First-principles data

interstitial H in amorphous InGaZnO4, 168-atom sample no. 3, Fermi level at the conduction band minimum, against ½H2 by HSE06 (relaxed in HSE06) (remark: a learned potential made the glass; the activation energy is too high, to judge by measurements) → ΔE_f(min) + ΔE_m(long-range) for charge state +1 0.34 eV